Computed values

SnGa2MgO6 [R3] by r2SCAN -> cell volume per atom 10.4 Å^3/atom
Cu3Pt4Mg2 [C2/m] by r2SCAN -> optical absorption per unit volume of a small spherical particle in water between 400 and 700 nm 18 μm²/μm³, optical absorption per unit volume of a small spherical particle in water between 700 and 1350 nm 4.3 μm²/μm³